{"formula": "VPt6Pd", "sg": "P4/mmm", "case": "neutral vanadium-on-palladium antisite defect, vs. pure elements, 32 atoms/cell", "xc": "r2SCAN meta-GGA", "remark": "doubtful: it includes the strain energy of another functional's geometry", "formation energy [eV]": -1.7}
{"formula": "CoMnS3", "sg": "P2_1/m", "case": "(100) facet, t_film = 11.3 Å", "xc": "WC", "density of electronic states g(E) within roughly 0.2 eV on either side of the Fermi level [states/eV per atom]": 0.559, "spin polarization near the Fermi level [%]": 6.17, "largest on-site spin moment [Bohr magnetons]": 2.878}
{"formula": "BiSb5SeTe8", "sg": "Cm", "case": "two-dimensional crystal, 2L", "xc": "r²SCAN+D3(BJ)", "cleaving energy [J/m²]": 0.3}
{"formula": "FeCo6Ge", "sg": "P-6m2", "case": "neutral point defect H_i, periodic cell with 24 atoms", "xc": "r²SCAN+rVV10", "density of electronic states g(E) within roughly 0.4 eV on either side of the Fermi level [states/eV per atom]": 0.837, "spin polarization near the Fermi level [%]": -65.71, "total spin magnetic moment of the cell [Bohr magnetons]": 38.09, "largest on-site spin moment [Bohr magnetons]": 2.961}
{"formula": "NiFe", "sg": "I4_1/amd", "expt.": "Fe0.5Ni0.5 (alloy, Fm-3m): ordered moment = 2.6 μB (for Fe, neutron diffraction and magnetometry)", "xc": "HSE12s", "density of electronic states g(E) within roughly 0.2 eV on either side of the Fermi level [states/eV per atom]": 0.281, "spin polarization near the Fermi level [%]": -29.55, "largest on-site spin moment [Bohr magnetons]": 3.477}
{"formula": "MnGa", "sg": "R-3m", "case": "point defect Si_Ga (site 1 of 3), sublattice concentration 1/13", "xc": "BEEF-vdW", "density of electronic states g(E) within roughly 0.4 eV on either side of the Fermi level [states/eV per atom]": 0.668, "spin polarization near the Fermi level [%]": -0.92, "largest on-site spin moment [Bohr magnetons]": 2.696}
{"formula": "YCuSi", "sg": "P-6m2", "case": "neutral point defect Cu_Y, periodic cell with 36 atoms", "xc": "DFT (PBEsol)", "remark": "doubtful: it relaxed to a cell whose proportions differ from the given one's by over 8%", "density of electronic states g(E) within roughly 0.4 eV on either side of the Fermi level [states/eV per atom]": 0.585}
{"formula": "PdSnS4", "sg": "P2/m", "case": "two-dimensional crystal, 1L", "xc": "HSE06+D3", "calculated lowest direct bandgap [eV]": 1.899}
{"formula": "CuCd2InS4", "sg": "Fmm2", "xc": "DFT (PBEsol)", "cell volume per atom [Å3/atom]": 23}
{"formula": "Sr2AgCu3Sb4", "sg": "P-4m2", "case": "neutral point defect V_Sb (site 1 of 3), vs. pure elements, 30 atoms/cell", "xc": "r²SCAN+SOC", "remark": "doubtful: it includes the strain energy of another functional's geometry", "formation energy [eV]": 0.5}
{"formula": "V2Ni3", "sg": "Cmcm", "case": "(100) surface, 6.3 Å film", "xc": "DFT (PBEsol)", "γ_surf [J/m²]": 3.0}
{"formula": "fluorite-type PtSn2", "sg": "Fm-3m", "case": "(110) surface, 4.6 Å film", "xc": "HSE12s+SOC", "remark": "doubtful: it includes the strain energy of another functional's geometry", "γ_surf [J/m²]": 0.8}
{"formula": "Co3PdNi2", "sg": "P-6m2", "case": "(11-20) surface, 5.1 Å film", "xc": "HSE06 hybrid DFT", "remark": "doubtful: the run may have ended in a false, metastable or unconverged electronic or spin state", "largest on-site spin moment [Bohr magnetons]": 2.308}
{"formula": "L12 MgPt3", "case": "(311) facet, t_film = 10.6 Å", "xc": "r²SCAN+D3(BJ)+SOC", "remark": "doubtful: it includes the strain energy of another functional's geometry", "γ_surf [J/m²]": 2.5}
{"formula": "Y2CrAgC", "sg": "P4/mmm", "case": "In substituting for Ag, 1 in 6", "xc": "DFT (PBEsol)", "density of electronic states g(E) within roughly 0.4 eV on either side of the Fermi level [states/eV per atom]": 0.577, "spin polarization near the Fermi level [%]": -19.25, "total spin magnetic moment of the cell [Bohr magnetons]": 13.83, "largest on-site spin moment [Bohr magnetons]": 2.045}
{"formula": "Ti2Pt3Se10", "sg": "C2/m", "case": "sheet, 1 layer", "xc": "HSE06+D3(BJ)", "remark": "doubtful: it includes the strain energy of another functional's geometry", "E_form [eV/atom]": -0.6}
{"formula": "Ag2GeS3", "sg": "P2_1/c", "case": "(001) facet, t_film = 11.7 Å", "xc": "DFT-LDA", "CBM depth below vacuum [eV]": 4.0}
{"formula": "MgLa2P2", "case": "(100)-oriented film, film thickness ~12 Å, plane indexed on the ordered lattice, Y replacing the outermost La atoms", "xc": "optPBE-vdW", "density of electronic states g(E) within roughly 0.2 eV on either side of the Fermi level [states/eV per atom]": 0.540}
{"formula": "RuCo5Ni4", "sg": "Pm", "case": "point defect Mn_Co (site 3 of 5), 20% Mn doping", "xc": "BEEF-vdW", "density of electronic states g(E) within roughly 0.4 eV on either side of the Fermi level [states/eV per atom]": 1.208, "spin polarization near the Fermi level [%]": -16.04, "total spin magnetic moment of the cell [Bohr magnetons]": 12.6, "largest on-site spin moment [Bohr magnetons]": 3.046}
{"formula": "MoZn3", "sg": "Pm-3m", "case": "(111) surface, 11.0 Å film", "xc": "DFT (PBEsol)", "γ_surf [J/m²]": 2.1}
{"formula": "BaPtTe", "sg": "P6_3/mmc", "case": "(11-20) facet, t_film = 9.2 Å", "xc": "WC", "work function φ [eV]": 3.0}
{"formula": "MnTe2S6", "sg": "C2/m", "xc": "PBEsol+DMFT", "largest screened d-shell local moment in the paramagnetic phase [Bohr magnetons]": 3.194, "largest instantaneous d-shell moment m_inst [Bohr magnetons]": 3.423}
{"formula": "YNi4GaAl2", "sg": "R-3m", "case": "(10-10) surface, 5.8 Å film", "xc": "HSEsol", "remark": "doubtful: it includes the strain energy of another functional's geometry", "γ_surf [J/m²]": 2.0}
{"formula": "Ga2Al3BSb5As", "sg": "Cm", "xc": "DFT (PBEsol)", "remark": "doubtful: the gap is so narrow that the bands may be crossed or inverted", "calculated electronic band gap [eV]": 0.1}